Computed values

r2SCAN run on Na3Tl2InO6 (C2/m) finished: bandgap (r2SCAN, SOC not included) = 1.40 eV